DFT results

When bilayer of CdI2-type ZnBr2 on ZrSe2 in parallel AbC AbC stacking (sites lettered from the bottom) (stacking notation starts at the bottom, capitals mark anions, common in-plane lattice imposed on the layers) is calculated with optB86b-vdW (remark: not checked against measurements; sensitive to the choice of valence shells), the perpendicular distance between facing atomic planes of neighbouring layers is 3.123 angstrom.
We ran r2SCAN+rVV10 on a parallel-aligned van der Waals bilayer of MoSi2N4 with an AbBcBbA bottom layer and a BcCaCcB top layer (with -4% biaxial strain applied, stacking notation starts at the bottom, capitals mark anions) (remark: not checked against measurements) and found that its perpendicular distance between facing atomic planes of neighbouring layers is 2.994 angstrom, its out-of-plane potential difference (top minus bottom, in vacuum) is 81.5 mV, its interlayer shear mode (SM) frequency for rigid layers is 16.3 cm-1, its interlayer breathing mode frequency in the rigid-layer approximation is 33.2 cm-1, its difference in mean electrostatic potential at the atomic sites (upper layer minus lower) is 79.1 mV and its interlayer electron transfer (bottom to top) is -1.59 ×10¹² cm⁻².
We ran rev-vdW-DF2 on a Janus WSSe homobilayer with atomic sequence S-W-Se-Se-W-S and stacking sequence AbA BcB from bottom to top (under a normal load of 8 GPa, stacking sequence read from the bottom, uppercase = anion) (remark: not checked against measurements; sensitive to the choice of valence shells) and found that its perpendicular distance between facing atomic planes of neighbouring layers is 2.716 angstrom.
When a bilayer of α-In2Se3-type Al2Te3 (fourfold side down) on α-In2Se3-type Al2Te3 (fourfold side up) in AcBbA BaAcB stacking (sites labeled bottom to top, uppercase for anions and lowercase for cations) is calculated with optB86b-vdW (remark: not checked against measurements; sensitive to the choice of valence shells), the perpendicular distance between facing atomic planes of neighbouring layers is 3.518 angstrom.
We ran DFT (LDA) on a PtSe2-supported ZrSSe layer (Se-Zr-S upward) in AbC AcB registry (stacking notation starts at the bottom, capitals mark anions, common in-plane lattice imposed on the layers) (remark: not checked against measurements; rough, as the gap is nearly or fully closed) and found that its perpendicular distance between facing atomic planes of neighbouring layers is 2.873 angstrom, its out-of-plane potential difference (top minus bottom, in vacuum) is 215.8 mV, its interlayer shear mode (SM) frequency for rigid layers is 14.9 cm-1 and its interlayer breathing mode frequency in the rigid-layer approximation is 31.1 cm-1.
We ran rev-vdW-DF2 on a bilayer of GaSe-type In2SSe (S-In-In-Se from the bottom) on InSe in AbbA BaaB stacking (stacking notation starts at the bottom, capitals mark anions, common in-plane lattice imposed on the layers) (remark: not checked against measurements; sensitive to the choice of valence shells) and found that its perpendicular distance between facing atomic planes of neighbouring layers is 3.018 angstrom.
When a bilayer of BiTeBr (Te-Bi-Br from the bottom) in AbC AcB stacking (sites labeled bottom to top, uppercase for anions and lowercase for cations) is calculated with rev-vdW-DF2 (remark: not checked against measurements; sensitive to the choice of valence shells), the perpendicular distance between facing atomic planes of neighbouring layers is 3.098 angstrom.
We ran optB86b-vdW on a parallel bilayer of Bi2Se3 in AbCaB CaBcA stacking (sites labeled bottom to top, uppercase for anions and lowercase for cations) (remark: not checked against measurements; sensitive to the choice of valence shells) and found that its perpendicular distance between facing atomic planes of neighbouring layers is 2.625 angstrom.
When a PtS2-supported PtSSe layer (S-Pt-Se upward) in AbC AcB registry (stacking notation starts at the bottom, capitals mark anions, common in-plane lattice imposed on the layers) is calculated with DFT (LDA) (remark: not checked against measurements), the perpendicular distance between facing atomic planes of neighbouring layers is 2.576 angstrom, the out-of-plane potential difference (top minus bottom, in vacuum) is 791.5 mV, the interlayer shear mode (SM) frequency for rigid layers is 22.4 cm-1 and the interlayer breathing mode frequency in the rigid-layer approximation is 34.1 cm-1.
We ran r2SCAN+rVV10 on a ZrS2-supported ZrSSe layer (S-Zr-Se upward) in AbC AcB registry (stacking notation starts at the bottom, capitals mark anions, common in-plane lattice imposed on the layers) (remark: not checked against measurements) and found that its perpendicular distance between facing atomic planes of neighbouring layers is 3.069 angstrom, its out-of-plane potential difference (top minus bottom, in vacuum) is -29.5 mV, its interlayer shear mode (SM) frequency for rigid layers is 15.4 cm-1, its interlayer breathing mode frequency in the rigid-layer approximation is 36.1 cm-1 and its interlayer electron transfer (bottom to top) is -0.72 ×10¹² cm⁻².
When a bilayer of PtSSe (Se-Pt-S from the bottom) on HfS2 in AbC AcB stacking (sites lettered from the bottom, anions in capitals, strained to a common lattice) is calculated with DFT (LDA) (remark: not checked against measurements), the perpendicular distance between facing atomic planes of neighbouring layers is 2.892 angstrom, the out-of-plane potential difference (top minus bottom, in vacuum) is -664.3 mV, the interlayer shear mode (SM) frequency for rigid layers is 16.1 cm-1 and the interlayer breathing mode frequency in the rigid-layer approximation is 32.3 cm-1.
When a bilayer of GaSe-type GaInSe2 (Se-Ga-In-Se from the bottom) on ZrSe2 in AbC AccA stacking (stacking notation starts at the bottom, capitals mark anions, common in-plane lattice imposed on the layers) is calculated with r2SCAN+rVV10 (remark: not checked against measurements), the perpendicular distance between facing atomic planes of neighbouring layers is 3.174 angstrom, the out-of-plane potential difference (top minus bottom, in vacuum) is -239.0 mV, the interlayer shear mode (SM) frequency for rigid layers is 14.2 cm-1, the interlayer breathing mode frequency in the rigid-layer approximation is 28.0 cm-1 and the interlayer electron transfer (bottom to top) is -1.54 ×10¹² cm⁻².